an O vacancy with added H near the interface of amorphous Al2O3 on amorphous InGaZn4O7, 2.2 Å into the amorphous InGaZn4O7 from interface 1
functional: DFT-HSE06
remark: one site in one model; a lower structure may be missing; the passivant doesn't stay bonded at the defect; includes a wider rearrangement of the stack; its depth differs with its charge; not checked against measurements
E_B, positive when bound, relative to interstitial H 6.9 Å deep in amorphous InGaZn4O7, E_F = E_VBM of amorphous InGaZn4O7: -0.72 eV
hydrogen binding energy with respect to interstitial H 6.9 Å into amorphous InGaZn4O7 (positive = bound), Fermi level in the middle of the amorphous InGaZn4O7 band gap: -0.72 eV